First-principles data

Calculations on the asymmetric 27.8° grain boundary (2 -8 7)/(-10 4 1) (Σ13) in fcc Cu with r²SCAN yield a largest-hole radius (distance to nearest atomic nucleus) of 1.96 Å.
Calculations on the Σ19 (331)[1-10] symmetric tilt grain boundary in diamond-cubic C with r²SCAN yield a largest interstitial site radius, taken to the nearest atomic centre rather than the atom's surface of 1.78 Å.
Calculations on the Σ11 (110) twist grain boundary in fcc Al with r²SCAN yield a largest interstitial site radius, taken to the nearest atomic centre rather than the atom's surface of 2.17 Å.